Relaxed structures from a DFT study of an N dangling bond (backed by two Si) near the interface of Si3N4 on the polar faces of Al0.25Ga0.75N

They can include metastable forms and reference structures, such as a clean host or a free molecule. Learned potentials proposed many of the starting structures, and made any amorphous part.

A reaction's end (Al20Ga55H22N146Si50, charge +1), relaxed in HSE06:
293
Lattice="11.4786 0 0 -0.4415 11.4701 0 -0.3003 -0.2072 23.7841" pbc="T T T"
H 7.3 10.319 0.024
N 10.198 1.203 0.478
N 0.039 6.633 0.535
N 9.174 4.41 0.681
N 6.992 1.982 0.806
N 3.832 2.716 0.834
N 0.751 3.524 0.839
N 6.088 5.028 0.767
N 2.124 8.903 0.848
N 10.563 9.684 0.831
N 4.306 11.079 0.773
N 8.306 7.374 0.923
N 5.245 8.044 0.918
N 1.637 0.419 0.963
N 3.1 5.808 0.97
N 7.472 10.423 1.012
Ga 8.744 2.5 1.246
Ga 10.14 7.861 1.334
Al 9.253 10.972 1.323
Ga 6.539 0.276 1.424
Ga 3.364 0.895 1.437
Al 0.405 1.681 1.359
Ga 5.688 3.193 1.399
Ga 10.952 4.875 1.396
Ga 7.833 5.575 1.443
Ga 1.788 7.054 1.374
Al 0.839 10.192 1.425
Ga 2.579 4.096 1.459
Al 4.764 6.271 1.456
Ga 6.988 8.633 1.546
Ga 3.901 9.331 1.497
N 9.229 10.94 3.242
N 0.358 1.759 3.278
N 8.794 2.517 3.258
N 10.965 4.849 3.311
N 10.103 7.843 3.296
N 0.863 10.078 3.333
N 6.528 0.207 3.375
N 3.496 0.957 3.386
N 5.663 3.323 3.361
N 2.576 4.056 3.408
N 7.827 5.549 3.369
N 4.829 6.331 3.377
N 1.733 7.116 3.373
N 3.899 9.324 3.424
N 6.95 8.615 3.455
Ga 1.688 0.449 3.912
Ga 10.099 1.245 3.943
Ga 6.999 2.015 3.925
Ga 9.204 4.289 3.949
Al 3.043 5.832 3.914
Ga 10.549 9.649 3.929
Ga 3.905 2.757 3.986
Ga 0.804 3.523 3.963
Al 6.09 5.058 3.974
Ga -0.031 6.611 3.99
Ga 8.332 7.343 3.975
Al 5.217 8.081 4.013
Al 2.141 8.856 3.996
Ga 7.455 10.436 3.968
Ga 4.346 11.145 4.034
N 3.002 5.846 5.847
N 1.698 0.463 5.893
N 10.099 1.23 5.903
N 6.99 1.96 5.906
N 3.897 2.752 5.932
N 0.777 3.546 5.924
N 9.254 4.301 5.906
N 6.11 5.045 5.863
N -0.029 6.561 5.944
N 8.338 7.362 5.916
N 5.195 8.131 5.896
N 2.167 8.855 5.901
N 10.54 9.652 5.885
N 7.425 10.456 5.924
N 4.371 11.132 5.99
Al 6.55 0.214 6.526
Ga 0.391 1.738 6.55
Ga 8.762 2.501 6.509
Ga 5.669 3.261 6.526
Ga 2.574 4.056 6.511
Al 10.985 4.805 6.517
Ga 7.875 5.561 6.492
Ga 4.775 6.323 6.508
Al 1.726 7.096 6.484
Ga 10.116 7.875 6.527
Ga 6.978 8.645 6.498
Al 3.897 9.366 6.519
Ga 0.836 10.149 6.543
Ga 9.213 10.914 6.535
Ga 3.456 0.966 6.558
N 6.54 0.216 8.439
N 10.993 4.795 8.42
N 7.831 5.555 8.436
N 1.731 7.098 8.379
N 6.949 8.626 8.449
N 3.926 9.331 8.414
N 3.427 1.004 8.53
N 0.425 1.7 8.534
N 8.758 2.504 8.467
N 5.632 3.287 8.493
N 2.617 4.012 8.478
N 4.829 6.318 8.473
N 10.109 7.912 8.474
N 0.852 10.194 8.525
N 9.215 10.91 8.493
Ga 9.203 4.318 9.015
Al 6.107 5.037 9.042
Ga -0.032 6.611 9.013
Ga 8.318 7.362 9.008
Al 5.226 8.091 9.022
Ga 10.094 1.228 9.079
Ga 6.971 1.999 9.075
Al 3.898 2.762 9.096
Ga 0.851 3.524 9.107
Ga 3.026 5.819 9.082
Ga 2.16 8.858 9.104
Ga 7.43 10.405 9.075
Ga 4.312 11.133 9.055
Al 1.727 0.452 9.165
Ga 10.567 9.69 9.179
N 6.132 5.005 10.941
N -0.012 6.65 10.944
N 8.349 7.378 10.922
N 5.215 8.088 10.914
N 10.071 1.289 11.037
N 3.901 2.771 11.005
N 9.201 4.306 10.961
N 2.967 5.846 11.034
N 7.437 10.408 11.047
N 4.266 11.049 11.002
N 1.7 0.457 11.115
N 7.028 1.983 11.072
N 0.823 3.506 11.11
N 2.183 8.81 11.076
N 10.567 9.753 11.211
Al 8.768 2.56 11.471
Ga 10.985 4.881 11.496
Ga 6.468 0.155 11.584
Al 0.369 1.719 11.588
Ga 5.661 3.246 11.629
Ga 7.861 5.622 11.565
Ga 4.784 6.278 11.552
Ga 10.101 7.899 11.598
Ga 6.985 8.589 11.559
Al 3.93 9.264 11.6
Ga 3.499 0.974 11.693
Al 1.676 7.078 11.673
Ga 9.141 11.011 11.729
Ga 2.604 4.069 11.778
Ga 0.951 10.109 11.873
H 0.13 1.641 13.182
H 10.175 2.634 13.215
H 3.833 1.164 13.302
N 6.083 -0.004 13.412
N 9.174 2.878 13.369
N 10.834 5.196 13.45
N 6.978 8.256 13.445
N 8.085 5.736 13.489
N 5.008 6.102 13.45
N 1.393 7.165 13.547
N 9.983 7.793 13.491
N 4.058 8.688 13.553
N 5.555 3.15 13.721
N 2.929 4.285 13.659
N 9.022 -0.011 13.84
N 1.577 9.835 13.816
H 0.027 4.541 13.881
Si 9.219 4.617 13.942
H 4.268 9.62 13.943
H 6.501 3.412 14.002
Si 8.389 7.403 14.011
Si 5.482 7.611 14.043
Si -0.204 6.856 14.122
Si 4.53 4.66 14.212
Si 2.389 8.35 14.318
Si 5.535 1.335 14.406
H 0.491 2.615 14.362
H 9.311 10.936 14.378
Si 6.933 11.187 14.477
Si 8.846 1.653 14.643
N 0.552 3.388 15.029
N 7.24 1.419 15.089
Si 2.174 3.914 15.137
Si 0.9 10.597 15.117
N 1.521 0.806 15.367
N 10.677 10.643 15.543
N 9.189 4.266 15.579
N 3.363 2.742 15.7
N 8.455 7.851 15.713
N 4.648 0.467 15.761
N 10.116 1.823 15.79
N 5.684 7.661 15.751
N 6.58 10.19 15.786
N 4.686 4.839 15.942
N -0.4 6.782 15.865
N 2.806 8.047 16.006
Si 3.017 1.182 16.144
Si 10.624 3.446 16.055
Si -0.081 0.79 16.163
H 8.963 5.024 16.212
N 1.937 5.261 16.258
Si 7.028 8.596 16.293
Si 4.37 7.932 16.749
Si 4.523 3.348 16.84
Si 9.794 7.577 16.755
N 1.288 10.024 16.752
Si 5.259 10.871 16.782
H 6.4 2.057 16.923
Si 0.484 5.758 17.015
Si 3.432 5.402 17.062
Si -0.362 10.186 17.164
N 4.238 9.578 17.378
N 11.054 4.223 17.476
Si 2.509 9.161 17.455
N 5.675 2.36 17.574
H 6.81 6.047 17.698
N 2.579 1.365 17.783
N 10.292 8.908 17.793
N -0.138 0.305 17.873
N 9.396 6.425 17.945
N 6.833 0.13 18.029
N 4.051 6.708 17.953
N 7.075 8.777 18.004
N 3.486 4.009 18.056
H 2.049 0.619 18.207
N 0.597 6.753 18.441
H 8.696 2.155 18.663
Si 7.926 5.994 18.659
Si 7.359 10.37 18.733
Si 2.671 2.734 18.8
Si 10.057 3.894 18.924
Si 5.886 1.288 19.013
N 9.658 2.212 18.975
N 8.353 4.431 19.209
Si 10.564 6.517 19.234
N 2.105 8.848 19.186
Si 10.364 0.684 19.288
N 8.97 10.677 19.351
Si 10.098 9.299 19.495
Si 6.497 8.131 19.572
Si 4.27 6.284 19.678
N 4.974 -0.065 19.809
N 1.303 3.034 19.831
Si 1.598 7.269 19.793
N 10.934 4.984 19.937
N 3.826 2.289 19.965
N 5.418 4.909 20.027
N 2.559 5.865 20.125
N 7.491 6.865 20.102
N 4.89 7.931 20.12
N 6.397 2.489 20.223
N 9.887 7.776 20.172
N 6.636 9.759 20.171
Si 7.099 4.061 20.303
N 2.135 0.323 20.356
N -0.031 9.891 20.437
Si 1.714 10.066 20.427
Si 1.127 4.662 20.476
Si 4.892 3.369 20.614
Si 3.768 0.731 20.657
Si 4.779 9.744 20.655
Si 1.126 1.601 20.912
N 10.988 0.933 21.005
H -0.388 10.702 20.958
Si 8.685 7.375 21.326
H 0.145 8.223 21.35
N 0.69 7.364 21.398
N 3.136 9.894 21.519
Si 7.257 10.094 21.771
N 8.372 0.278 22.021
N 7.342 4.327 22.038
N 0.772 4.83 22.187
N 9.54 6.03 22.215
N 8.193 8.744 22.177
H 7.566 0.828 22.337
N 4.064 0.943 22.332
N 4.502 3.644 22.267
N 5.527 10.152 22.254
Si 9.809 1.254 22.385
N 1.665 2.298 22.398
N 10.106 3.034 22.384
H 5.455 6.139 22.395
Si -0.172 6.239 22.497
Si 8.954 4.405 22.693
Si 5.757 4.751 22.797
Si 4.049 10.831 22.808
Si 3.418 2.413 22.899
Si 0.365 3.35 22.9
H 1.893 8.685 23.612
H 10.216 9.461 23.593
H 7.951 7.33 23.698
H 4.975 7.888 23.683

A reaction's end (Al20Ga55H22N146Si50, charge +1), relaxed in HSE06:
293
Lattice="11.4786 0 0 -0.4415 11.4701 0 -0.3003 -0.2072 23.7841" pbc="T T T"
H 7.306 10.318 0.025
N 10.198 1.204 0.481
N 0.039 6.633 0.537
N 9.174 4.41 0.683
N 6.993 1.983 0.808
N 3.832 2.717 0.836
N 0.75 3.524 0.841
N 6.087 5.028 0.765
N 2.122 8.904 0.85
N 10.563 9.685 0.835
N 4.304 11.08 0.773
N 8.305 7.374 0.922
N 5.244 8.044 0.917
N 1.635 0.42 0.969
N 3.098 5.807 0.974
N 7.473 10.423 1.013
Ga 8.745 2.5 1.246
Ga 10.139 7.86 1.333
Al 9.252 10.973 1.325
Ga 6.539 0.276 1.422
Ga 3.363 0.896 1.439
Al 0.404 1.682 1.362
Ga 5.687 3.194 1.397
Ga 10.952 4.875 1.397
Ga 7.832 5.575 1.441
Ga 1.786 7.054 1.374
Al 0.839 10.192 1.429
Ga 2.577 4.095 1.461
Al 4.764 6.271 1.454
Ga 6.987 8.633 1.545
Ga 3.901 9.332 1.495
N 9.229 10.941 3.245
N 0.358 1.758 3.284
N 8.794 2.515 3.261
N 10.966 4.847 3.314
N 10.102 7.842 3.295
N 0.862 10.079 3.34
N 6.528 0.205 3.373
N 3.493 0.955 3.39
N 5.662 3.323 3.358
N 2.574 4.054 3.412
N 7.826 5.548 3.367
N 4.829 6.33 3.376
N 1.732 7.115 3.373
N 3.899 9.322 3.422
N 6.95 8.614 3.454
Ga 1.686 0.45 3.918
Ga 10.099 1.244 3.948
Ga 6.998 2.013 3.922
Ga 9.202 4.289 3.947
Al 3.043 5.832 3.911
Ga 10.547 9.646 3.929
Ga 3.906 2.756 3.985
Ga 0.803 3.521 3.969
Al 6.09 5.057 3.972
Ga -0.032 6.61 3.989
Ga 8.331 7.342 3.974
Al 5.217 8.079 4.012
Al 2.142 8.854 3.995
Ga 7.453 10.435 3.966
Ga 4.347 11.142 4.032
N 3.002 5.844 5.845
N 1.694 0.463 5.91
N 10.103 1.228 5.915
N 6.989 1.957 5.901
N 3.899 2.75 5.931
N 0.776 3.54 5.938
N 9.252 4.301 5.902
N 6.109 5.042 5.861
N -0.03 6.559 5.942
N 8.337 7.359 5.914
N 5.195 8.128 5.894
N 2.168 8.851 5.9
N 10.537 9.649 5.884
N 7.424 10.454 5.922
N 4.372 11.128 5.987
Al 6.551 0.212 6.526
Ga 8.758 2.503 6.503
Ga 5.672 3.259 6.527
Ga 2.58 4.055 6.507
Al 10.98 4.807 6.514
Ga 7.873 5.559 6.493
Ga 4.777 6.32 6.508
Al 1.725 7.092 6.484
Ga 10.113 7.871 6.528
Ga 6.977 8.642 6.499
Al 3.898 9.363 6.519
Ga 0.834 10.138 6.537
Ga 9.21 10.908 6.534
Ga 3.463 0.964 6.553
Ga 0.388 1.737 6.566
N 6.543 0.215 8.436
N 10.987 4.799 8.415
N 7.829 5.552 8.433
N 1.73 7.09 8.379
N 6.947 8.622 8.448
N 3.926 9.326 8.413
N 3.436 0.997 8.523
N 8.751 2.505 8.454
N 5.633 3.283 8.491
N 2.624 4.012 8.476
N 4.831 6.314 8.473
N 10.106 7.91 8.474
N 0.849 10.176 8.516
N 9.209 10.903 8.495
N 0.419 1.7 8.608
Ga 9.196 4.314 9.026
Al 6.109 5.032 9.048
Ga -0.036 6.612 9.021
Ga 8.314 7.356 9.013
Al 5.226 8.086 9.025
Al 1.752 0.419 9.133
Ga 10.045 1.221 9.073
Ga 6.974 1.999 9.089
Al 3.904 2.757 9.097
Ga 0.857 3.565 9.085
Ga 3.033 5.82 9.085
Ga 2.163 8.847 9.103
Ga 7.421 10.399 9.081
Ga 4.322 11.126 9.059
Ga 10.561 9.685 9.184
N 6.13 4.997 10.945
N -0.014 6.641 10.947
N 8.344 7.377 10.923
N 5.212 8.083 10.915
N 3.904 2.761 11.001
N 9.199 4.309 10.952
N 2.968 5.84 11.035
N 7.427 10.407 11.049
N 4.267 11.045 11.004
N 1.691 0.436 11.086
N 10.066 1.284 11.058
N 7.043 1.979 11.064
N 0.827 3.512 11.121
N 2.181 8.802 11.075
Al 0.375 1.722 11.232
N 10.559 9.75 11.211
Ga 10.96 4.878 11.527
Ga 6.466 0.168 11.596
Al 8.781 2.583 11.578
Ga 5.673 3.229 11.629
Ga 7.86 5.619 11.584
Ga 4.787 6.272 11.559
Ga 10.095 7.891 11.605
Ga 6.982 8.586 11.565
Al 3.93 9.261 11.602
Ga 3.492 0.964 11.703
Al 1.673 7.067 11.678
Ga 2.625 4.064 11.784
Ga 9.121 10.997 11.754
Ga 0.941 10.083 11.87
H -0.19 1.444 13.153
H 3.643 1.105 13.284
H 0.525 1.23 13.32
N 6.098 0.044 13.429
N 8.988 2.932 13.382
N 10.803 5.2 13.453
N 8.082 5.759 13.497
N 5.013 6.105 13.455
N 1.389 7.158 13.549
N 9.986 7.81 13.496
N 6.977 8.272 13.451
N 4.053 8.69 13.555
N 5.571 3.14 13.737
N 2.951 4.287 13.659
N 9.028 0.005 13.812
N 1.562 9.831 13.817
H -0.008 4.538 13.875
Si 9.165 4.564 13.931
H 4.258 9.621 13.95
H 6.539 3.402 13.952
Si 8.391 7.406 14.013
Si 5.486 7.616 14.045
Si -0.217 6.844 14.121
Si 4.553 4.659 14.22
Si 2.381 8.346 14.319
H 0.491 2.636 14.401
H 9.309 10.971 14.376
Si 5.622 1.365 14.473
Si 6.956 11.197 14.492
Si 8.841 1.733 14.584
N 0.564 3.421 15.026
Si 2.188 3.935 15.137
Si 0.897 10.597 15.124
N 7.271 1.396 15.161
N 1.512 0.818 15.338
N 10.675 10.651 15.546
N 9.201 4.308 15.597
N 3.365 2.754 15.704
N 8.458 7.856 15.717
N 4.659 0.486 15.768
N 10.125 1.845 15.753
N 5.683 7.663 15.754
N 6.586 10.187 15.788
N 4.694 4.843 15.95
N -0.393 6.792 15.869
Si 10.618 3.471 16.043
N 2.802 8.06 16.01
Si 3.019 1.192 16.131
Si -0.1 0.802 16.166
H 9.015 5.092 16.206
N 1.946 5.276 16.258
Si 7.03 8.595 16.296
Si 4.527 3.353 16.847
Si 9.799 7.583 16.756
Si 4.37 7.94 16.75
N 1.292 10.049 16.758
Si 5.269 10.877 16.784
H 6.419 2.076 16.942
Si 0.488 5.764 17.016
Si 3.438 5.408 17.066
Si -0.363 10.197 17.168
N 4.24 9.587 17.377
N 11.068 4.225 17.477
Si 2.511 9.173 17.456
N 5.681 2.37 17.584
H 6.811 6.053 17.7
N 2.569 1.371 17.77
N 10.298 8.915 17.797
N -0.146 0.316 17.872
N 9.4 6.433 17.949
N 6.835 0.132 18.035
N 4.052 6.716 17.956
N 7.075 8.779 18.008
N 3.486 4.015 18.06
H 2.059 0.618 18.204
N 0.6 6.758 18.445
H 8.71 2.16 18.614
Si 7.928 5.998 18.658
Si 7.36 10.371 18.736
Si 2.669 2.736 18.796
Si 10.06 3.9 18.918
Si 5.888 1.29 19.018
N 9.655 2.218 18.976
N 8.355 4.436 19.209
Si 10.566 6.521 19.237
N 2.106 8.854 19.186
Si 10.359 0.691 19.29
N 8.972 10.68 19.354
Si 10.101 9.303 19.498
Si 6.498 8.133 19.574
Si 4.272 6.288 19.68
N 4.974 -0.065 19.812
N 1.307 3.038 19.834
Si 1.6 7.274 19.793
N 10.935 4.987 19.939
N 3.83 2.288 19.957
N 5.419 4.912 20.029
N 2.562 5.87 20.128
N 7.493 6.867 20.105
N 4.891 7.934 20.125
N 6.398 2.491 20.229
N 9.89 7.78 20.177
N 6.637 9.761 20.174
Si 7.102 4.062 20.303
N 2.135 0.327 20.354
N -0.03 9.896 20.44
Si 1.715 10.07 20.428
Si 1.129 4.666 20.476
Si 4.892 3.371 20.612
Si 3.769 0.733 20.656
Si 4.78 9.746 20.657
Si 1.126 1.605 20.912
N 10.988 0.939 21.005
H -0.387 10.707 20.96
Si 8.686 7.378 21.327
N 0.692 7.367 21.402
H 0.145 8.226 21.353
N 3.135 9.896 21.521
Si 7.258 10.096 21.773
N 8.373 0.28 22.024
N 7.343 4.329 22.04
N 0.773 4.832 22.189
N 9.541 6.032 22.217
N 8.194 8.746 22.182
H 7.566 0.831 22.334
N 4.063 0.946 22.332
N 4.5 3.646 22.266
N 5.527 10.154 22.258
Si 9.809 1.257 22.385
N 1.664 2.299 22.4
N 10.105 3.036 22.388
H 5.454 6.142 22.395
Si -0.171 6.241 22.497
Si 8.954 4.408 22.693
Si 5.756 4.752 22.794
Si 4.048 10.833 22.808
Si 3.417 2.415 22.899
Si 0.365 3.352 22.901
H 1.889 8.687 23.614
H 10.217 9.464 23.597
H 7.95 7.331 23.697
H 4.974 7.888 23.681
